{"formula": "MnGaAl2", "sg": "I4/mmm", "xc": "DFT (PBEsol)", "cell parameter a [Å]": 3.739, "lattice constant c [Å]": 7.868, "mass density [g/cc]": 5.393, "mean NN distance [Å]": 2.644}